DFT results

According to optB88-vdW, Ti substituting for Ta in Ta2Si (space group I4/mcm) (1 in 16) has a density of states within about 0.4 eV of the Fermi level of 0.606 states/eV per atom.

At the PBEsol level, a substitutional Sn impurity at the Al site (site 3 of 3) in Ag4Al3 (space group I4mm, #107) (on 1 of 15 sublattice sites) shows a density of states within about 0.4 eV of the Fermi level of 0.349 states/eV per atom.

At the HSE06 level, GeSi3C3Sn (space group Amm2, #38) shows a density of states within about 0.4 eV of the Fermi level of 0.054 states/eV per atom.

According to HSE06, Ti substituting for Sc (6-fold site) in Sc2Ir (space group Fd-3m) (1 in 16) has a density of states within about 0.4 eV of the Fermi level of 0.658 states/eV per atom.